First-principles data

Calculations on S1 Se3 Sn5 Te1 [R3m] (ε_[0001] = -0.75%, uniaxial) with r2SCAN meta-GGA yield a volume per atom of 27.8 Å3/atom.